First-principles data

According to r²SCAN+rVV10, rhenium tetrabromide (ReBr$_4$) (space group C2/m) has a bulk modulus B of 22 GPa.

According to r2SCAN, IrNbSi(211) (space group F$\bar{4}$3m) (remark: may be polar) has a γ$_{surf}$ of 2.66 J m-2.

According to HSE06, Cu$_4$Mg$_3$O$_8$Te (space group R$\bar{3}$m) has a heat of formation of -1.49 eV/atom.

At the r2SCAN level, IrSi$_2$ (space group Pbca) shows an average volume per atom of 15.0 Å3/atom.

At the r²SCAN+U level, AgO$_6$V$_2$ (space group P$\bar{1}$) shows a maximum local magnetic moment of 0.37 μ_B, a μ$_{0M}$ of 0.00 T and an energy of the lowest non-ferromagnetic order relative to the ferromagnetic state of -47 meV per magnetic atom.

At the r²SCAN+rVV10 level, LiNbO3-type magnesium metagermanate shows a net magnetic moment μ of 0.00 μB/atom.

At the r2SCAN level, ZnTa2O6 (space group P-31m) shows a heat of formation of -2.70 eV/atom.

At the r2SCAN level, ordered Hf$_{0.8}$Zr$_{0.2}$Ni$_3$ (space group P4/mmm) shows a shear modulus G of 88 GPa and a Young's modulus of elasticity of 230 GPa.

At the r2SCAN level, Ni4Zn3Si2 (space group P4/mmm) shows a net magnetic moment μ of 0.00 μB/atom.

According to r2SCAN, Ni$_2$Tb$_2$Zn(001) (space group Immm) (spin polarisation off) has a γ$_{surf}$ of 1.26 J m-2.

According to r2SCAN, N$_2$WZn(10$\bar{1}$7) (space group R3m) (remark: perhaps lowered by a distortion) has a γ$_{surf}$ of 1.97 J m-2.

At the r2SCAN level, O$_7$Rh$_2$Tl$_2$(111) (space group Fd$\bar{3}$m) shows a γ$_{surf}$ of 1.12 J m-2.